Crystal  Space group  System  Method  Remark  Result
atomic H coadsorbed with a pre-existing Ta adlayer (15.8 atoms nm⁻²) on Al-terminated Al$_{3}$Ta(110)  -  A = 1.4 nm²  rev-vdW-DF2  -  Bader net charge Q$_{ads}$ -0.56 e; adsorbate-induced work function change 0.08 eV; top harmonic vibrational frequency of the adsorbed species 1268 cm⁻¹
the aqueous cleavage of the Si-Ge bond of SiH2(GeH3)-GeH3 (a cluster model of SiGe) by HF  -  no further explicit waters, etchant at 1 mol/L, direct path with no adduct  PBE0-D3(BJ)/SMD//B3LYP-D4  this method missed its lab check; the change with temperature is unreliable; ωB97M-V's barriers for Ge and SiGe are far above those from measured etch rates  common logarithm of the transition-state theory (TST) rate per bond per second in 1 molar etchant at 80 °C -15.6
C-type Y$_{2}$O$_{3}$  -  $\mathrm{N_{O}}$-$\mathrm{N_{O}}$ complex, charge +3, C1 symmetry, local vibrational mode: the only one, mainly a stretch of N-N  PBEsol at r2SCAN's lattice  its lab check passed, but had no case like this  wave number within the harmonic approximation 1833 cm⁻¹
Al(acac)(CH$_{3}$)$_{2}$* → Al(CH$_{3}$)$_{2}$* + acac* on Cu(111)  -  acac: acetylacetonate  RPBE//rev-vdW-DF2  this method puts whole depositions too far uphill  reaction energy at infinite separation of the adsorbed species 1.97 eV
(0001) surface of β-Si$_{3}$N$_{4}$ bearing 6.0 NH$_{2}$ and 6.0 NH per square nanometer  -  band of the symmetric N-H stretch of hydrogen-bonded NH2 bonded to Si (one mode per cell) at the reacting site after the step Ru(chd)(CO)3 → Ru(chd)(CO)2* + CO (chd = 1,3-cyclohexadiene), simulation cell of 1.5 nm²  PBEsol  such values missed their lab check in r2SCAN+rVV10; the product may have lower forms  wave number (harmonic) 3403 cm⁻¹
non-crystalline ZrO$_{2}$ layer over a non-crystalline Al$_{2}$O$_{3}$ underlayer  -  Zr atom (bonded to 6 O at 2.00 to 2.40 Å and 1 Al at 3.20 Å; 2.0 Å from the defect's centre; 0.4 Å into the amorphous ZrO2 from the interface) at an O vacancy (charge +1; spin moment 1 μB; 0.5 Å into the amorphous Al2O3 from the interface) in a stack  r2SCAN ΔSCF on HSE06 geometries  atoms' shifts narrowly missed their lab check; one small model of the interface; the mean of any spin-split line  defect-induced shift in the Zr 3d binding energy of the same atom -0.29 eV
H diffusion along the coincidence interface of Ru(0001) with Ti(0001)  -  16:13 coincidence cell, rotation angle 13.9°, Ti strained by 2.2% and 2.2%  PBEsol  the same calculation in r2SCAN missed its lab check; an idealized interface; the defect probably lies lower away from the interface  relative stability of the H interstitial (energy above the lowest-energy H state there) 0.00 eV
MoSi$_{2}$  I4/mmm  $\mathrm{Y_{Mo}}$  PBEsol on r2SCAN geometries  not checked against measurements; may not be converged with the cell's size  solution energy of Y relative to bulk Y and bulk Mo 3.37 eV
amorphous In-Ga oxide (In:Ga = 1:1)  -  O atom (bonded to 2 In and 2 Ga; 2.82 Å from the defect) at interstitial H (charge -1; as a hydroxyl; nearest metals Ga at 2.6 Å, In at 2.6 Å, In at 2.6 Å, Ga at 3.1 Å and In at 3.2 Å)  r²SCAN  such values missed their lab check; a learned potential made the glass; it may ionize in a larger cell; metals trap two of the electrons, and in HSE06 such forms are almost never as stable as charge +1; includes a lasting rearrangement of the glass  ¹⁷O quadrupolar coupling constant C_Q 2.08 MHz; η (EFG) 0.54
O-terminated TiN(111) (a full O layer at the next N sites) with H on 1/3 of the O atoms  -  band of the symmetric Ti-O stretch of OH bonded to three Ti (mixed with the Ti-O stretch of O bonded to three Ti; the higher in wavenumber of 2 such; 3 modes per cell), simulation cell of 0.9 nm²  PBEsol  an idealized termination  mean internuclear distance r of the bonds taking part in the stretch 2.129 angstrom
Ge  -  $\mathrm{Al_{Ge}}$-$\mathrm{H_{i}}$ complex, at the measured lattice, charge 0, Cs symmetry, atom: the defect's H, with 1 Ge and 1 Al as neighbours  r²SCAN  the cell may be too small  largest eigenvalue of the on-site force-constant matrix (all other atoms held fixed) 16.4 eV/Å²; second-largest eigenvalue of the single-atom Hessian (all other atoms frozen) 1.37 eV/Å²; smallest eigenvalue of the on-site force-constant matrix with all other atoms held fixed 0.37 eV/Å²; harmonic zero-point energy difference (H minus D) 54 meV
Sr-doped antipolar orthorhombic Pbca Hf$_{0.75}$Zr$_{0.25}$O$_{2}$ with 6.25% Sr on the cation sites and 3.12% charge-compensating O vacancies on the O sites  -  cell and ions relaxed to zero stress, single Hf$_{23}$Zr$_{7}$Sr$_{2}$O$_{62}$ SQS cell  LDA  not checked against measurements  smallest of the three pseudocubic lattice parameters 4.958 angstrom; middle pseudocubic lattice parameter 5.055 angstrom; longest pseudocubic lattice constant 5.212 angstrom
Ir atom inserted into amorphous Ga$_{2}$O$_{3}$  -  averaged over the lowest-energy site in each cell  PBEsol on r2SCAN geometries  not checked against measurements; a learned potential made the glass; charge or spin leaves the guest in some cells; this method may prefer other sites; inside a band  (-1/+1) thermodynamic transition level above the valence band edge 2.07 eV
Si on C's site near the interface of SiO2 on 4H-SiC(1-100)  -  0.7 Å into the 4H-SiC from interface 1, at a site bonded to 4 Si  TASK  one site in one model; includes a wider rearrangement of the stack; a charge may be bound only by the small cell; the same calculation in HSE06 missed its lab check  thermodynamic charge-state transition energy (+1/0) measured from the valence band top of 4H-SiC 0.30 eV
V_O carrying 2 extra H atoms near the amorphous Al$_{2}$O$_{3}$/single-layer MoS$_{2}$ interface  -  at a depth of 1.5 Å in amorphous Al$_{2}$O$_{3}$ from interface 1  HSE06+D3(BJ)  one site in one model; the passivant doesn't stay bonded at the defect; includes a wider rearrangement of the stack; an unsure charge correction; this method missed its lab check  (+4/+2) charge transition level above the VBM of monolayer MoS$_{2}$ 1.75 eV
rhombohedral LiNbO$_{3}$  R3c  $\mathrm{Ir_{Li}}$  r2SCAN with HSE06 band edges  spin-orbit coupling matters here, and is left out; less sure for a partly filled d or f shell; an unsure finite-size correction; the host's gap is unsure  (+4/+5) thermodynamic transition level above the valence band edge 1.48 eV; (+4/+5) thermodynamic transition level below the conduction band edge 3.55 eV